Compound, System, Functional, Remark, IR band intensity per simulation cell (electric field along the surface normal) [km/mol]
amorphous SiO2 with 4.1 OH per nm², "band of the C-C stretch of CH bonded to two C (mixed with the bend of CH bonded to two C; skeletal bend at Si bonded to C and three O; the 3rd highest in wavenumber of 4 such; one mode per cell) at the reacting site after the step O-H* + SiPh(OMe)3 → O-SiPh(OMe)2* + MeOH, 1.5 nm² cell", rev-vdW-DF2, "not checked against measurements; one small patch, and a learned potential made the glass; the product may have lower forms", 0.0